First-principles data

Within RPBE, a (111)-oriented cubic Sn3 Y1 surface (Pm-3m) (film thickness 5.3 Å) (remark: doubtful) is found to have an electronic DOS in a window of about ±0.2 eV centered on the Fermi energy of 0.503 states/eV per atom.